r2SCAN+rVV10 run on wurtzite-phase Ga0.67Sc0.33N (0001) layer between two grounded Ir-terminated IrAl (001) contacts, 8 cation planes thick, ordered alloy with zigzag chains of the rarer cation, CsCl-type IrAl strained to fit the film, abrupt single-domain model, at the interface that the polarization points toward (remark: not checked against measurements) finished: surface density of contacts between the film's Sc and the electrode's Ir = 14.1 per nm², minimum Sc(film)–Ir(electrode) interatomic distance d_min = 2.64 Å, average Sc(film)–Ir(electrode) contact distance = 3.10 Å, surface density of contacts between the film's Sc and the electrode's Al = 1.2 per nm², minimum Sc(film)–Al(electrode) interatomic distance d_min = 3.48 Å, average Sc(film)–Al(electrode) contact distance = 3.48 Å